First-principles data

Compound; Space group; Case; Functional; Remark; Total spin population on the Pt atoms [electrons]; Total spin population on the Si atoms [electrons]; Total spin population on the Zn atoms [electrons]
diamond cubic Si; Fd-3m; Pt on Si's site next to Zn on Si's site, charge -1, spin 1/2, about Cs symmetry; hybrid DFT (HSE06); sensitive to the k-mesh; 0.23; 0.75; 0.02